Calculated properties

Within DFT-r2SCAN, GaVO4 [P2/c] is found to have a computed bandgap energy of 1.80 eV.
tetragonal CaInMg [P4/nmm, no. 129] was studied in PET-OMAD-S (machine-learned potential), where its bulk elastic modulus equals 35 GPa.
Within MACE-MPA-0 (machine-learned potential), tetragonal Cu5NiPt2 [I4/mmm, no. 139] is found to have a volume per atom of 12.8 Å³/atom.
Within DFT-r2SCAN, Ir5Al4Ge [P4/mmm] (+2% uniaxial strain along [110]) is found to have an electronic DOS in a window of about ±0.2 eV centered on the Fermi energy of 0.319 states/eV per atom.
orthorhombic LuSi [Cmcm, no. 63] was studied in PET-MAD-S 1.6 (machine-learned potential), where its minimum optical phonon frequency ω_min at the Γ point (imaginary modes negative) equals 106.7 cm-1.
Within SevenNet-0 (machine-learned potential), GaAl3N3As [Cm] (at 8 GPa) is found to have a minimum optical phonon frequency ω_min at the Γ point (imaginary modes negative) of 87.10 cm-1.
rhombohedral AuBaCaGa [R3m, no. 160] (constrained to the BaCaIrGa lattice) was studied in DFT-r2SCAN, where its ρph(300 K) in the ab plane equals 109.9 micro-ohm cm, its phonon-limited resistivity along the c axis at 300 K equals 189.4 micro-ohm cm, its λep equals 0.794 and its mean free path of electrons at 300 K equals 2.219 nm.
Within DFT-PBEsol, rhombohedral OSiTi2 [R3m, no. 160] is found to have a minimum optical phonon frequency ω_min at the Γ point (imaginary modes negative) of 159.1 cm-1.
Within DFT-PBEsol, tetragonal Cu2LaLuO2S2 [P4mm, no. 99] is found to have a mh* (harmonic average over directions) of 0.733 mₑ, a G_VRH of 31.38 GPa, a modulus of elasticity (Hill average) of 85.11 GPa, a C11 of 197.6 GPa and a C12 of 55.49 GPa.
rhombohedral As2Te3 (under biaxial strain of -0.8% in the (0001) plane) was studied in r2SCAN+D3(BJ), where its out-of-plane strain normal to (0001) equals 0.940 %.
Within DFT-HSE06, tetragonal AgAs2Ga3Se2 [P-4m2, no. 115] is found to have a lattice parameter along the a axis of 4.008 Å, a unit-cell edge length c of 12.00 Å, a crystal density of 5.385 g/cc, a mean NN distance of 2.478 Å, a distance from selenium to the closest atom in its first coordination shell of 2.454 Å and a first-shell Se bond distance (max.) of 2.660 Å.
rhombohedral Cd3Mg2S5 [R-3m, no. 166] (under biaxial strain of -1% in the (10-10) plane) was studied in PET-OMAD-S+D3(BJ) (machine-learned potential), where its E_strain equals 1.787 meV/atom and its half-trace of the in-plane stress tensor (compression negative) equals -1.582 GPa.
orthorhombic NiSn [Cmcm, no. 63] was studied in DFT-HSE06, where its electronic DOS in a window of about ±0.2 eV centered on the Fermi energy equals 0.327 states/eV per atom and its Fermi velocity averaged over the Fermi surface equals 8.940 10⁵ m/s.
orthorhombic HfLu2O5 [Cmcm, no. 63] was studied in DFT-PBEsol, where its minimum optical phonon frequency ω_min at the Γ point (imaginary modes negative) equals 74.31 cm-1, its mean high-frequency relative permittivity equals 3.921, its average lattice thermal conductivity at 300 K equals 10.95 W/mK, its orientation-averaged phonon thermal conductivity at 300 K for isotopically pure material equals 10.96 W/mK and its n_avg (long-wavelength limit, mean over directions) equals 1.980.
SrMgZn2F8 [Cmmm] was studied in DFT-PBEsol, where its volume per atom equals 13.1 Å³/atom.
Within PET-OMat-S (machine-learned potential), monoclinic Cd2Ge2P3Sb [C2, no. 5] is found to have a bulk elastic modulus of 55 GPa.
orthorhombic BaCaFeO5Sr [Imm2, no. 44] (pressurized to 4 GPa) was studied in DFT-r2SCAN, where its magnetic moment equals 0.44 μ_B/atom.
Within DFT-HSE06, monoclinic InLi2Na3O4 [C2, no. 5] is found to have a computed bandgap energy of 2.40 eV.
Within TPSS, Hf3PtAl3Si2 [P-62m] is found to have an electronic DOS in a window of about ±0.2 eV centered on the Fermi energy of 0.740 states/eV per atom.
monoclinic Br2Cl2In2Pb [C2/m, no. 12] was studied in r2SCAN+rVV10, where its computed minimum direct band gap equals 2.115 eV.
cubic Li7P [Fm-3m, no. 225] was studied in DFT-r2SCAN, where its electronic DOS in a window of about ±0.2 eV centered on the Fermi energy equals 0.371 states/eV per atom.
monoclinic As2O2SeSr2Te2 [C2/m, no. 12] was studied in PBEsol+D3(BJ) (remark: doubtful: it includes the strain energy of another functional's geometry), where its E_mix (ref. Sr2As2O2Te3 and Sr2As2O2Se3, both C2/m) equals -13.79 meV/atom.
Within DFT-PBEsol, WAs2 [C2/m] (-0.5% biaxial strain in the (001) plane) is found to have a minimum optical phonon frequency ω_min at the Γ point (imaginary modes negative) of 119.8 cm-1.
tetragonal BrCl5Cs2Ge [I4mm, no. 107] was studied in DFT-PBEsol, where its static εr equals 6.1.